With PW6B95-D3(BJ)//ωB97X-D3(BJ), we obtain for an intermediate of the gas-phase ligand exchange MoHCp(CO)3 + AlCl3 → MoHCl(CO)3 + AlCpCl2 (on the singlet surface, new bonds made with the old ones still present) (remark: not checked against measurements) a H − H(separated reactants) at 298 K of 11.2 kJ/mol.

With r2SCAN+rVV10, we obtain for a shorted capacitor of tetragonal (P4mm) PbTiO3 (001) on SrO-ended SrRuO3(001) and under Pt(001) (17 cation planes thick, ending in TiO2, cubic perovskite SrRuO3 and fcc Pt strained to fit the film, abrupt single-domain model, polarized away from the top interface, reached by spontaneous reversal from the opposite polarity, planes counted from the interface that the polarization points away from) (remark: not checked against measurements) a mean net Bader charge on the cations of cation layer 1 of 2.23 e, a mean net Bader charge on the cations of cation layer 2 of 1.44 e, a mean net Bader charge on the cations of cation layer 3 of 2.30 e, a mean net Bader charge on the cations of cation layer 4 of 1.43 e, a mean net Bader charge on the cations of cation layer 5 of 2.30 e and a mean net Bader charge on the cations of cation layer 6 of 1.43 e.

With PBEsol on r2SCAN geometries, we obtain for a substitutional Ir impurity at the Ta site (Ir_Ta) in Ta2C [P-3m1] (chemical-potential range limited by precipitation of the pure elements or by vacancies forming spontaneously, without other compounds as competing phases) (remark: not checked against measurements) a heat of solution of bulk iridium at the Ta-rich limit of 1.75 eV and a heat of solution of bulk iridium at the C-rich limit of 0.75 eV.

Calculations on gaseous IrH(PF3)3 (name: hydridotris(trifluorophosphine)iridium) with binary-encounter-Bethe (BEB) theory on G0W0 levels//ωB97X-D3(BJ) (remark: not checked against measurements) yield a total electron-impact ionization cross section at 70 eV of 23.5 Å², a total electron-impact ionization cross section at 100 eV of 24.4 Å², a total electron-impact ionization cross section at 200 eV of 21.5 Å², a total electron-impact ionization cross section at 500 eV of 13.8 Å² and a total electron-impact ionization cross section at 1000 eV of 8.67 Å².

Calculations on a Ti atom (bonded to 4 F, and to N of the surface) of intact adsorbed TiF4 on clean TiN(100) surface (surface coverage 0.86 nm⁻²) with PBEsol ΔSCF on r2SCAN+rVV10 geometries (remark: its lab check passed, but had no case like this; less sure for a transition metal in a compound) yield a titanium 2p3/2 core-electron binding energy shift (ΔCEBE) from the same level in the substrate of 0.66 eV.

With r2SCAN on HSE06 geometries, we obtain for a substitutional Ca impurity at the Zr site (Ca_Zr) in monoclinic ZrO2 (charge -1, spin 1/2, about C1 symmetry, nucleus: O with 3 Zr at 2.05 to 2.22 Å, 2.68 Å from the atom with the most spin) (remark: this charge is never the stable one; in a test radical the isotropic part was over 25% off the all-electron value) a ¹⁷O Fermi contact term of -15.3 MHz and an anisotropic ¹⁷O hyperfine coupling constant b (A∥ = a + 2b) of -12.6 MHz.

With HSE06 hybrid DFT, we obtain for the Nb–Sr complex (Nb_Hf–Sr_Hf) in monoclinic HfO2 (charge 0, spin 1/2, about C1 symmetry, nucleus: O with 2 Hf at 2.03 to 2.09 Å, 1 O at 2.08 Å and 1 Sr at 2.37 Å, with the most spin) (remark: this charge is never the stable one) a ¹⁷O HFC principal value A_ii (lowest in magnitude) of 33.4 MHz, a principal component of A(¹⁷O) with the second-largest magnitude of 35.2 MHz, an oxygen-17 hyperfine interaction tensor eigenvalue farthest from zero of -232 MHz and a core contribution to the ¹⁷O Fermi contact term of 76.4 MHz.

With harmonic transition-state theory on optB88-vdW//rev-vdW-DF2, we obtain for adsorbed HCOOH → adsorbed HCOO + adsorbed H on Ru(0001) bearing 1.9 adsorbed chd per nm² (1.59 nm² cell, chd: 1,3-cyclohexadiene) (remark: the same calculation in rev-vdW-DF2 missed its lab check on clean surfaces' barriers) a log10 k_fwd (s⁻¹) at 200 °C of 12.5, a log10 k_fwd (s⁻¹) at 300 °C of 12.6, a log10 k_fwd (s⁻¹) at 400 °C of 12.8 and a log10 k_b (s⁻¹ per site, unit coverages) at 300 °C of 3.2.

With DD-r2SCAN, we obtain for the Be–vacancy complex (Be_Ga–Va_Sb) in GaSb (most stable configuration of each charge state) (remark: not checked against measurements) an algebraically smallest eigenvalue of P_ij, the elastic dipole tensor, in the 0 charge state (positive if the crystal expands) of -16.9 eV, an intermediate eigenvalue of the elastic dipole tensor in charge state 0 (positive for lattice expansion) of -5.9 eV and a largest principal value of the elastic dipole tensor in charge state 0 (positive for lattice expansion) of -3.2 eV.

Calculations on substitutional hydrogen on an oxygen site, H_O, in amorphous indium gallium zinc oxide (In:Ga:Zn = 1:1:4) with HSE06 (relaxed in HSE06) (remark: a learned potential made the glass; not checked against measurements) yield a SD over sites of the lowest one-hop barrier from H on a metal to a hydroxyl, charge state +1 of 0.22 eV.

Calculations on an O atom (bonded to 2 In and 1 Zn; 1.54 Å from the defect) at interstitial H (charge +1; as a hydroxyl; nearest metals Ga at 2.2 Å, Zn at 2.4 Å, Zn at 2.4 Å, Zn at 2.5 Å and In at 2.7 Å) in non-crystalline InGaZnO4 formed by cooling at 3 kelvin per picosecond with r2SCAN meta-GGA (remark: such values missed their lab check; a learned potential made the glass) yield a ¹⁷O quadrupole coupling constant (C_Q) of 4.06 MHz and an EFG tensor asymmetry of 0.79.

With r2SCAN+rVV10 with HSE06 band edges, we obtain for a substitutional Y impurity at the Cd site (Y_Cd) in CdMg3Te4 [P-43m] (ordered alloy, under the most favorable growth conditions for the defect, Δμ_Y = -2.67 eV and Δμ_Cd = 0 eV relative to the elemental phases) (remark: not checked against measurements) a defect formation energy at the valence band maximum (q = +1) of -0.40 eV, a defect formation energy at the valence band maximum (q = -1) of 5.28 eV and an energy of defect formation with the Fermi level at the gap centre of 0.98 eV.